Computed values

MgPt₄Zn₃ (space group I4/mmm, #139)
functional: PET-OMAD-S (machine-learned potential)
elastic constant C44: 82.76 GPa
ν (Hill average): 0.324
longitudinal wave speed cL in a polycrystal: 4.227 km/s
isotropic aggregate VS: 2.158 km/s
elastic Debye temperature θD: 296.9 K

CdMoZr₂ (space group P4/mmm, #123)
functional: PET-OMat-S (machine-learned potential)
elastic constant C44: 18.94 GPa
ν (Hill average): 0.370
longitudinal wave speed cL in a polycrystal: 4.148 km/s
isotropic aggregate VS: 1.883 km/s
elastic Debye temperature θD: 230.5 K

MgPd₂Zr (space group P6₃/mmc, #194)
functional: PET-OMAD-S (machine-learned potential)
elastic constant C44: 29.41 GPa
ν (Hill average): 0.358
longitudinal wave speed cL in a polycrystal: 4.769 km/s
isotropic aggregate VS: 2.242 km/s
elastic Debye temperature θD: 289.3 K

Cu₂La₂Se₅ (space group P4₂/m, #84)
functional: MACE-MPA-0 (machine-learned potential)
elastic constant C44: 7.89 GPa
ν (Hill average): 0.400
longitudinal wave speed cL in a polycrystal: 3.500 km/s
isotropic aggregate VS: 1.427 km/s
elastic Debye temperature θD: 164.0 K

CrRu3 (space group Pm-3m), on the lattice of CrCo3
functional: PBEsol
elastic constant C44: 514.3 GPa
largest local magnetic moment (spin contribution): 0.000 μB
ν (Hill average): 0.323
longitudinal wave speed cL in a polycrystal: 9.654 km/s
isotropic aggregate VS: 4.934 km/s
elastic Debye temperature θD: 761.6 K

CsGeSb (space group P6₃mc, #186), cell parameters taken from CsSnSb
functional: MACE-MPA-0 (machine-learned potential)
elastic constant C44: 7.70 GPa
ν (Hill average): 0.070
longitudinal wave speed cL in a polycrystal: 2.028 km/s
isotropic aggregate VS: 1.379 km/s
elastic Debye temperature θD: 129.1 K

Ni₅PdPt₄ (space group P4/mmm, #123)
functional: PBEsol
elastic constant C44: 136.3 GPa
ν (Hill average): 0.315
longitudinal wave speed cL in a polycrystal: 4.975 km/s
isotropic aggregate VS: 2.584 km/s
elastic Debye temperature θD: 368.1 K

In₂PSb (space group P3m1, #156)
functional: r²SCAN
elastic constant C44: 21.18 GPa
ν (Hill average): 0.292
HV (empirical estimate): 3.810 GPa
longitudinal wave speed cL in a polycrystal: 4.054 km/s
isotropic aggregate VS: 2.195 km/s
elastic Debye temperature θD: 233.9 K

CoInMn₂N (space group P4/mmm, #123)
functional: SevenNet-l3i5 (machine-learned potential)
elastic constant C44: 34.96 GPa
ν (Hill average): 0.349
longitudinal wave speed cL in a polycrystal: 5.441 km/s
isotropic aggregate VS: 2.617 km/s
elastic Debye temperature θD: 383.2 K

lutetium scandate (space group R3c, #161)
functional: MACE-MPA-0 (machine-learned potential)
elastic constant C44: 86.21 GPa
ω_max(Γ) of the simulation cell: 604.4 1/cm
ν (Hill average): 0.282
longitudinal wave speed cL in a polycrystal: 6.231 km/s
isotropic aggregate VS: 3.435 km/s
elastic Debye temperature θD: 488.4 K

BaClLaS₂ (space group P4/nmm, #129)
functional: PET-MAD-S 1.6 (machine-learned potential)
elastic constant C44: 18.40 GPa
ν (Hill average): 0.276
longitudinal wave speed cL in a polycrystal: 4.007 km/s
isotropic aggregate VS: 2.229 km/s
elastic Debye temperature θD: 239.7 K

AgTiZn₂ (space group Fm3̄m, #225)
functional: PBEsol
elastic constant C44: 82.35 GPa
ν (Hill average): 0.325
longitudinal wave speed cL in a polycrystal: 4.841 km/s
isotropic aggregate VS: 2.465 km/s
elastic Debye temperature θD: 334.5 K

Bi₂GaIn₂P (space group I4̄m2, #119)
functional: MACE-MPA-0 (machine-learned potential)
elastic constant C44: 21.62 GPa
ν (Hill average): 0.349
longitudinal wave speed cL in a polycrystal: 3.171 km/s
isotropic aggregate VS: 1.525 km/s
elastic Debye temperature θD: 159.7 K

ClPrTe (space group P4/nmm, #129)
functional: PBEsol
elastic constant C44: 28.83 GPa
largest local magnetic moment (spin contribution): 1.963 μB
ν (Hill average): 0.283
longitudinal wave speed cL in a polycrystal: 3.977 km/s
isotropic aggregate VS: 2.188 km/s
elastic Debye temperature θD: 244.6 K

Fe₅MnPt₂ (space group I4/mmm, #139)
functional: PET-OMat-S (machine-learned potential)
elastic constant C44: 83.26 GPa
ν (Hill average): 0.310
longitudinal wave speed cL in a polycrystal: 4.008 km/s
isotropic aggregate VS: 2.104 km/s
elastic Debye temperature θD: 297.8 K

Cl₆CuNa₂Sn (space group R3, #146)
functional: PET-OMat-S (machine-learned potential)
elastic constant C44: 6.79 GPa
ν (Hill average): 0.396
longitudinal wave speed cL in a polycrystal: 3.621 km/s
isotropic aggregate VS: 1.503 km/s
elastic Debye temperature θD: 173.7 K

Al₂Ni₅U (space group I4/mmm, #139)
functional: MACE-MPA-0 (machine-learned potential)
elastic constant C44: 49.75 GPa
ν (Hill average): 0.384
longitudinal wave speed cL in a polycrystal: 4.686 km/s
isotropic aggregate VS: 2.031 km/s
elastic Debye temperature θD: 289.8 K

sphalerite-type cadmium telluride
functional: PBEsol
elastic constant C44: 19.64 GPa
ν (Hill average): 0.348
longitudinal wave speed cL in a polycrystal: 3.219 km/s
isotropic aggregate VS: 1.552 km/s
elastic Debye temperature θD: 160.0 K
experimental value: C44 = 19.94 GPa (zincblende, 298 K), Poisson's ratio = 0.41 (zincblende), longitudinal speed of sound = 3.4 km/s (zincblende, 300 K), transverse speed of sound = 1.7 km/s (zincblende, 300 K), Debye temperature = 160 K (cubic)

NiAuAg4 (space group P4/mmm)
functional: PET-OMat-S (machine-learned potential)
elastic constant C44: 22.97 GPa
ν (Hill average): 0.452

NbCo2Al5 (space group I4/mmm)
functional: PET-OMat-S (machine-learned potential)
elastic constant C44: 101.4 GPa
ν (Hill average): 0.243
longitudinal wave speed cL in a polycrystal: 6.938 km/s
isotropic aggregate VS: 4.043 km/s
elastic Debye temperature θD: 555.3 K

Li2SrO2 (space group P-3m1)
functional: MACE-MPA-0 (machine-learned potential)
elastic constant C44: 51.79 GPa
ν (Hill average): 0.245
longitudinal wave speed cL in a polycrystal: 6.078 km/s
isotropic aggregate VS: 3.531 km/s
elastic Debye temperature θD: 505.1 K

MgAg5P (space group P4/mmm)
functional: SevenNet-l3i5 (machine-learned potential)
elastic constant C44: 17.92 GPa
ν (Hill average): 0.390
longitudinal wave speed cL in a polycrystal: 3.707 km/s
isotropic aggregate VS: 1.577 km/s
elastic Debye temperature θD: 200.3 K

C₃N₃V₂W₄ (space group P3m1, #156), cell parameters taken from Nb₂W₄C₃N₃
functional: PET-OMat-S (machine-learned potential)
elastic constant C44: 122.2 GPa
ν (Hill average): 0.228
longitudinal wave speed cL in a polycrystal: 6.354 km/s
isotropic aggregate VS: 3.771 km/s
elastic Debye temperature θD: 562.5 K

GaMgPt₄Y₂ (space group P3̄m1, #164)
functional: PET-OMat-S (machine-learned potential)
elastic constant C44: 43.75 GPa
ν (Hill average): 0.332
longitudinal wave speed cL in a polycrystal: 3.913 km/s
isotropic aggregate VS: 1.961 km/s
elastic Debye temperature θD: 243.8 K

CoHfSi (space group R3̄m, #166), cell parameters taken from VCoSi
functional: SevenNet-l3i5 (machine-learned potential)
elastic constant C44: 65.49 GPa
ν (Hill average): 0.424
longitudinal wave speed cL in a polycrystal: 5.407 km/s
isotropic aggregate VS: 1.962 km/s
elastic Debye temperature θD: 278.4 K

Fe7Co5PtNi (space group P4mm)
functional: EAM (force field)
remark: doubtful: it relaxed to a cell whose proportions differ from the given one's by over 8%
elastic constant C44: 124.1 GPa
ν (Hill average): 0.338
longitudinal wave speed cL in a polycrystal: 5.364 km/s
isotropic aggregate VS: 2.651 km/s
elastic Debye temperature θD: 392.9 K

NbRu2Ni (space group P4/mmm)
functional: SevenNet-0 (machine-learned potential)
elastic constant C44: 19.96 GPa
ν (Hill average): 0.436
longitudinal wave speed cL in a polycrystal: 5.107 km/s
isotropic aggregate VS: 1.718 km/s
elastic Debye temperature θD: 240.5 K

Cr₄Mo₂V₃ (space group P3̄m1, #164)
functional: PET-OMat-S (machine-learned potential)
elastic constant C44: 99.54 GPa
ν (Hill average): 0.344
longitudinal wave speed cL in a polycrystal: 6.481 km/s
isotropic aggregate VS: 3.158 km/s
elastic Debye temperature θD: 448.5 K

KLiNb₂Se₆ (space group R3, #146)
functional: SevenNet-0 (machine-learned potential)
elastic constant C44: 3.34 GPa
ν (Hill average): 0.322

Ni₃ScSi₂ (space group P6/mmm, #191)
functional: MACE-MPA-0 (machine-learned potential)
elastic constant C44: 96.14 GPa
ν (Hill average): 0.232
longitudinal wave speed cL in a polycrystal: 6.830 km/s
isotropic aggregate VS: 4.033 km/s
elastic Debye temperature θD: 562.7 K

MnPbSc (space group P4/nmm, #129)
functional: SevenNet-l3i5 (machine-learned potential)
elastic constant C44: 10.94 GPa
ν (Hill average): 0.393
longitudinal wave speed cL in a polycrystal: 3.146 km/s
isotropic aggregate VS: 1.323 km/s
elastic Debye temperature θD: 163.6 K

NbRu₂Zn (space group Fm3̄m, #225)
functional: PBEsol
elastic constant C44: 116.0 GPa
ν (Hill average): 0.336
longitudinal wave speed cL in a polycrystal: 5.878 km/s
isotropic aggregate VS: 2.922 km/s
elastic Debye temperature θD: 402.4 K